[BEEF-vdW on rescaled rev-vdW-DF2 geometries] a layer of atomic N on the Si-terminated tetragonal WSi2(112) surface, 4.8 N atoms/nm² (remark: the same calculation in rev-vdW-DF2 missed its lab check on pure metals): mean adsorption energy per N atom (N taken from gaseous NH3 minus 3/2 H2, negative if exothermic) = 0.03 eV
[RPBE on rescaled rev-vdW-DF2 geometries] layer of atomic N on the ferromagnetic Co(0001) surface, 4.2 N atoms/nm² (remark: the same calculation in rev-vdW-DF2 missed its lab check on pure metals): mean adsorption energy per N atom (N taken from gaseous NH3 minus 3/2 H2, negative if exothermic) = 0.79 eV
[RPBE on rescaled rev-vdW-DF2 geometries] layer of atomic N on the Si-terminated MnP-type RhSi(011) surface, axes b < a < c, 5.1 N atoms/nm² (remark: the same calculation in rev-vdW-DF2 missed its lab check on pure metals; metastable, as a structure with another adatom moved lies lower): mean adsorption energy per N atom (N taken from gaseous NH3 minus 3/2 H2, negative if exothermic) = 1.86 eV
[BEEF-vdW on rescaled rev-vdW-DF2 geometries] atomic N adlayer on the stepped Ir(211) surface, 5.5 N atoms/nm² (remark: the same calculation in rev-vdW-DF2 missed its lab check on pure metals; metastable, as a structure with two adatoms bonded lies lower): mean adsorption energy per N atom (N taken from gaseous NH3 minus 3/2 H2, negative if exothermic) = 0.74 eV
[BEEF-vdW on rescaled rev-vdW-DF2 geometries] atomic N adlayer on the stepped Rh(211) surface, 5.6 N atoms/nm² (remark: the same calculation in rev-vdW-DF2 missed its lab check on pure metals; metastable, as a structure with two adatoms bonded lies lower): mean adsorption energy per N atom (N taken from gaseous NH3 minus 3/2 H2, negative if exothermic) = 0.71 eV